Calculated properties

hexagonal Al3 Gd1 Pd2 (P6/mmm) | DFT (r2SCAN) | electric field gradient V_zz at Gd 12.5 ×10²¹ V/m² | EFG asymmetry (Gd) 0.01 | size of the Gd NMR quadrupolar coupling C_Q 383 MHz | max. NQR freq. (Gd) 192 MHz | electric field gradient V_zz at Pd -1.28 ×10²¹ V/m² | EFG asymmetry (Pd) 0.11